Calculated properties

Calculations on Mg on Si's site next to P on Si's site in alpha-quartz SiO2 (space group P3221) (net spin 0 μB at charge +1 and 1 μB at charge 0, in a metastable form at charge 0) with HISS (remark: it has rearranged away from the named sites; a lower electronic state was found; one vibration describes it poorly; from an extrapolated curve; such barriers missed their lab check, and real ones can be far lower) yield a classical capture barrier from the configuration-coordinate curves (electron capture at charge +1) of 0.08 eV.
With HSE06, we obtain for a silver atom occupying an aluminum lattice site in 2H-aluminum nitride (total magnetization (μB): 2 for q = 0, 1 for q = -1) (remark: from an extrapolated curve; such barriers missed their lab check, and real ones can be far lower) a classical capture barrier from the configuration-coordinate curves (hole capture at charge -1) of 0.80 eV.
Calculations on C on Si's site next to C on Si's site in β-Si3N4 (space group P63/m) (net spin 1 μB at charge -1 and 0 μB at charge -2, in a metastable form at charge -1) with HSE06 (remark: one charge is never the lowest (negative U); the carrier changes its orbital on the way; from an extrapolated curve; such barriers missed their lab check, and real ones can be far lower) yield a classical capture barrier from the configuration-coordinate curves (hole capture at charge -2) of 0.17 eV.
With HSE06, we obtain for a substitutional germanium atom neighboring the silicon self-interstitial in c-silicon (total magnetization (μB): 0 for q = +2, 1 for q = +1) (remark: one charge is never the lowest (negative U); such barriers missed their lab check, and real ones can be far lower) a classical capture barrier from the configuration-coordinate curves (hole capture at charge +1) of 0.10 eV.
With HISS, we obtain for Se on O's site in bixbyite In2O3 (space group Ia-3) (net spin 0 μB at charge +6 and 1 μB at charge +5) (remark: it has rearranged away from the named sites; one charge is never the lowest (negative U); an unsure charge correction; one vibration describes it poorly; the host also self-traps holes; such barriers missed their lab check, and real ones can be far lower) a classical capture barrier from the configuration-coordinate curves (hole capture at charge +5) of 0.58 eV.
With HSE06, we obtain for Ti on Hf's site next to interstitial Li in monoclinic HfO2 (space group P21/c) (net spin 0 μB at charge +1 and 1 μB at charge 0) (remark: the host also self-traps holes; such barriers missed their lab check, and real ones can be far lower) a classical capture barrier from the configuration-coordinate curves (hole capture at charge 0) of 1.90 eV and a Marcus capture barrier (hole capture at charge 0) of 1.23 eV.
Calculations on a titanium atom occupying a zinc lattice site in cubic zinc sulfide (total magnetization (μB): 0 for q = +2, 1 for q = +1) with HSE06 (remark: such barriers missed their lab check, and real ones can be far lower) yield a classical capture barrier from the configuration-coordinate curves (hole capture at charge +1) of 0.01 eV and a Marcus capture barrier (hole capture at charge +1) of 0.01 eV.
Calculations on a hydrogen interstitial in hexagonal boron nitride (total magnetization (μB): 1 for q = 0, 0 for q = -1) with DD-r2SCAN (remark: one charge is never the lowest (negative U); such barriers missed their lab check, and real ones can be far lower) yield a classical capture barrier from the configuration-coordinate curves (electron capture at charge 0) of 0.97 eV and a Marcus capture barrier (electron capture at charge 0) of 1.42 eV.
With HSE06, we obtain for a vanadium atom occupying a titanium lattice site in antiferrodistortive strontium titanate (total magnetization (μB): 0 for q = +1, 1 for q = 0) (remark: the carrier changes its orbital on the way; depends on the cell's size; may include a distortion of the host itself; from an extrapolated curve; such barriers missed their lab check, and real ones can be far lower) a classical capture barrier from the configuration-coordinate curves (electron capture at charge +1) of 0.01 eV.
With DD-r2SCAN, we obtain for an aluminum atom occupying a gallium lattice site neighboring a phosphorus atom occupying a nitrogen lattice site in wurtzite gallium nitride (total magnetization (μB): 1 for q = +1, 0 for q = 0) (remark: the pair isn't bound at some charges; from an extrapolated curve; such barriers missed their lab check, and real ones can be far lower) a classical capture barrier from the configuration-coordinate curves (hole capture at charge 0) of 0.00 eV and a Marcus capture barrier (hole capture at charge 0) of 0.00 eV.
With r2SCAN, we obtain for P on Si's site in ZrSiO4 (space group I41/amd) (net spin 1 μB at charge -2 and 0 μB at charge -3, in a metastable form at charge -3) (remark: one charge is never the lowest (negative U); one charge would lose its carrier to a band; such barriers missed their lab check, and real ones can be far lower) a classical capture barrier from the configuration-coordinate curves (electron capture at charge -2) of 0.33 eV.
Calculations on a vacancy of Ga next to interstitial H in β-Ga2O3 (space group C2/m) (on the Ga site with 4 O neighbours at a mean 1.84 Å, net spin 1 μB at charge -1 and 0 μB at charge -2, in a metastable form at charge -1) with r2SCAN (remark: such barriers missed their lab check, and real ones can be far lower) yield a classical capture barrier from the configuration-coordinate curves (electron capture at charge -1) of 0.26 eV.
Calculations on a sulfur atom occupying an oxygen lattice site in ordered Hf₀.₅Zr₀.₅O₂ (space group Pc) (O site, CN = 1 Hf + 2 Zr, ⟨d⟩ = 2.11 Å, M = 0 μB (q = 0) and 1 μB (q = -1), metastable geometry for q = 0) with DD-r2SCAN (remark: from an extrapolated curve; such barriers missed their lab check, and real ones can be far lower) yield a classical capture barrier from the configuration-coordinate curves (electron capture at charge 0) of 0.00 eV and a Marcus capture barrier (electron capture at charge 0) of 0.01 eV.
With HSE06, we obtain for a platinum atom occupying a magnesium lattice site in rock-salt magnesium oxide (total magnetization (μB): 1 for q = +1, 2 for q = 0) (remark: a lower electronic state was found; the carrier changes its orbital on the way; such barriers missed their lab check, and real ones can be far lower) a classical capture barrier from the configuration-coordinate curves (electron capture at charge +1) of 0.30 eV, a Marcus capture barrier (electron capture at charge +1) of 0.36 eV and a Marcus capture barrier (hole capture at charge 0) of 0.39 eV.
Calculations on an arsenic atom occupying an oxygen lattice site in wurtzite zinc oxide (total magnetic moment 1 μB for q = +2 and 2 μB for q = +1, metastable configuration at q = +2) with DD-r2SCAN (remark: one charge is never the lowest (negative U); a lower electronic state was found; from an extrapolated curve; such barriers missed their lab check, and real ones can be far lower) yield a classical capture barrier from the configuration-coordinate curves (electron capture at charge +2) of 1.67 eV.
Calculations on interstitial Ta in zinc-blende GaAs (space group F-43m) (net spin 3 μB at charge +2 and 2 μB at charge +1) with r2SCAN (remark: from an extrapolated curve; such barriers missed their lab check, and real ones can be far lower) yield a classical capture barrier from the configuration-coordinate curves (electron capture at charge +2) of 0.03 eV.
With HISS, we obtain for a titanium atom occupying an aluminum lattice site in zinc-blende aluminum arsenide (total magnetization (μB): 0 for q = +1, 1 for q = 0) (remark: such barriers missed their lab check, and real ones can be far lower) a classical capture barrier from the configuration-coordinate curves (hole capture at charge 0) of 0.08 eV and a Marcus capture barrier (hole capture at charge 0) of 0.07 eV.
With HSE06, we obtain for an antimony atom occupying an yttrium lattice site in cubic yttrium oxide (space group Ia3̄) (6-fold O-coordinated Y site, mean distance 2.28 Å, total magnetic moment 0 μB for q = +2 and 1 μB for q = +1) (remark: one charge is never the lowest (negative U); from an extrapolated curve; such barriers missed their lab check, and real ones can be far lower) a classical capture barrier from the configuration-coordinate curves (electron capture at charge +2) of 0.20 eV.
Calculations on a vacancy on the calcium sublattice in fluorite calcium fluoride (total magnetization (μB): 1 for q = -1, 0 for q = -2) with r2SCAN (remark: such barriers missed their lab check, and real ones can be far lower) yield a classical capture barrier from the configuration-coordinate curves (electron capture at charge -1) of 1.04 eV.
Calculations on Cd on Sn's site in rutile SnO2 (space group P42/mnm) (net spin 3 μB at charge +1 and 2 μB at charge 0, in a metastable form at charge 0) with DD-r2SCAN (remark: from an extrapolated curve; such barriers missed their lab check, and real ones can be far lower) yield a classical capture barrier from the configuration-coordinate curves (electron capture at charge +1) of 1.65 eV.
With HISS, we obtain for a phosphorus-on-gallium antisite in zinc-blende gallium phosphide (space group F4̄3m) (total magnetization (μB): 0 for q = +2, 1 for q = +1) (remark: such barriers missed their lab check, and real ones can be far lower) a classical capture barrier from the configuration-coordinate curves (hole capture at charge +1) of 0.18 eV and a Marcus capture barrier (hole capture at charge +1) of 0.27 eV.
Calculations on Al on C's site in 4H-SiC (space group P63mc) (on the hexagonal site of C, net spin 1 μB at charge 0 and 0 μB at charge -1, in a metastable form at charge -1) with HSE06 (remark: the same atoms are lower as another defect; such barriers missed their lab check, and real ones can be far lower) yield a classical capture barrier from the configuration-coordinate curves (electron capture at charge 0) of 0.62 eV, a Marcus capture barrier (electron capture at charge 0) of 0.60 eV and a Marcus capture barrier (hole capture at charge -1) of 1.54 eV.
Calculations on a fluorine atom occupying an oxygen lattice site neighboring a lithium atom occupying a zinc lattice site in InGaZnO₄ (IGZO) (space group P2/m) (cation-ordered structure, O site coordinated by 3 In + 1 Zn (mean distance 2.12 Å), total magnetic moment 2 μB for q = +2 and 1 μB for q = +1) with DD-r2SCAN (remark: from an extrapolated curve; such barriers missed their lab check, and real ones can be far lower) yield a classical capture barrier from the configuration-coordinate curves (electron capture at charge +2) of 0.84 eV, a Marcus capture barrier (electron capture at charge +2) of 1.14 eV, a classical capture barrier from the configuration-coordinate curves (hole capture at charge +1) of 0.08 eV and a Marcus capture barrier (hole capture at charge +1) of 0.09 eV.
Calculations on a vacancy of Sc in cubic Sc2O3 (space group Ia-3) (on the Sc site with 6 O neighbours at a mean 2.12 Å, net spin 1 μB at charge 0 and 0 μB at charge -1) with HISS (remark: one charge is never the lowest (negative U); from an extrapolated curve; such barriers missed their lab check, and real ones can be far lower) yield a classical capture barrier from the configuration-coordinate curves (hole capture at charge -1) of 0.12 eV.